{"formula": "ordered GeS0.5Se0.5", "sg": "#166", "xc": "PET-OMAD-S (machine-learned potential)", "polycrystalline shear modulus in the Voigt-Reuss-Hill approximation [GPa]": 35.05, "E_Hill [GPa]": 89.29, "C11 [GPa]": 110.7, "C12 [GPa]": 33.73, "C13 [GPa]": 53.14, "C33 [GPa]": 91.09}
{"formula": "CoMo2Ru3", "sg": "#8", "xc": "SevenNet-l3i5 (machine-learned potential)", "polycrystalline shear modulus in the Voigt-Reuss-Hill approximation [GPa]": 56.20, "E_Hill [GPa]": 157.9, "Poisson's ratio (Voigt–Reuss–Hill average)": 0.405, "longitudinal acoustic velocity (polycrystalline average) [km/s]": 5.690, "transverse elastic wave velocity in the polycrystal [km/s]": 2.277, "θD from the mean sound velocity [K]": 317.5}
{"formula": "Co2FeNi3", "sg": "#10", "xc": "EAM (force field)", "polycrystalline shear modulus in the Voigt-Reuss-Hill approximation [GPa]": 67.65, "E_Hill [GPa]": 179.0}
{"formula": "CoFe2Ni", "sg": "P4/mmm", "xc": "MACE-MPA-0 (machine-learned potential)", "polycrystalline shear modulus in the Voigt-Reuss-Hill approximation [GPa]": 57.32, "E_Hill [GPa]": 153.2, "C11 [GPa]": 190.5, "C12 [GPa]": 116.3, "C13 [GPa]": 153.3, "C33 [GPa]": 199.6}
{"formula": "ordered HgSe0.5S0.5", "sg": "#115", "case": "on the lattice of Cd2SeS", "xc": "PBEsol", "polycrystalline shear modulus in the Voigt-Reuss-Hill approximation [GPa]": 11.95, "E_Hill [GPa]": 33.74, "C11 [GPa]": 87.27, "C12 [GPa]": 43.83, "C13 [GPa]": 58.55, "C33 [GPa]": 72.22}
{"formula": "Co2CuAg", "sg": "P3m1", "xc": "EAM (force field)", "polycrystalline shear modulus in the Voigt-Reuss-Hill approximation [GPa]": 40.42, "E_Hill [GPa]": 110.4, "C11 [GPa]": 193.0, "C12 [GPa]": 119.6, "C13 [GPa]": 93.45, "C33 [GPa]": 233.1}
{"formula": "Hf2N5Nb3", "sg": "#187", "xc": "PET-OMat-S (machine-learned potential)", "polycrystalline shear modulus in the Voigt-Reuss-Hill approximation [GPa]": 180.4, "E_Hill [GPa]": 446.5, "C11 [GPa]": 514.3, "C12 [GPa]": 152.0, "C13 [GPa]": 139.2, "C33 [GPa]": 675.4}
{"formula": "HfZrO4", "sg": "P-4m2", "xc": "MACE-MPA-0+D3(BJ) (machine-learned potential)", "polycrystalline shear modulus in the Voigt-Reuss-Hill approximation [GPa]": 47.61, "E_Hill [GPa]": 131.7, "C11 [GPa]": 349.4, "C12 [GPa]": 240.3, "C13 [GPa]": 64.69, "C33 [GPa]": 303.7}